DFT results

zinc thioaluminate (ZnAl2S4) [P3m1, #156] by DD-RSH-CAM with spin-orbit coupling -> calculated DD-RSH-CAM E_g(min. direct) − E_g(fundamental) 0.46 eV
Tl3SbS3 [R3m, #160] by DD-RSH-CAM with spin-orbit coupling -> calculated DD-RSH-CAM E_g(min. direct) − E_g(fundamental) 0.25 eV
GaAlGe2Te2 [R3m, #160] by DD-RSH-CAM with spin-orbit coupling -> calculated DD-RSH-CAM E_g(min. direct) − E_g(fundamental) 0.00 eV
Lu2MgSe4 [Fd-3m] by DD-RSH-CAM with spin-orbit coupling -> calculated DD-RSH-CAM E_g(min. direct) − E_g(fundamental) 0.00 eV
rubidium lead bromide (RbPbBr3) [Pnma, #62] by DD-RSH-CAM with spin-orbit coupling -> calculated DD-RSH-CAM E_g(min. direct) − E_g(fundamental) 0.16 eV
Ca2Mg3CdN4 [P3m1, #156] by DD-RSH-CAM with spin-orbit coupling -> calculated DD-RSH-CAM E_g(min. direct) − E_g(fundamental) 0.00 eV
CaBe2N2 [I4/mcm, #140] by DD-RSH-CAM -> calculated DD-RSH-CAM E_g(min. direct) − E_g(fundamental) 0.22 eV
Sn2SbSe2I3 [Cmc2_1, #36] by DD-RSH-CAM with spin-orbit coupling -> calculated DD-RSH-CAM E_g(min. direct) − E_g(fundamental) 0.14 eV